| Compound | Symmetry | Method | PbB$_{2}$Se$_{4}$–PbB$_{2}$S$_{4}$ mixing energy (I422 endmembers as reference) [meV per atom] |
|---|---|---|---|
| PbB2Se3S | C2 | WC | 2.920 |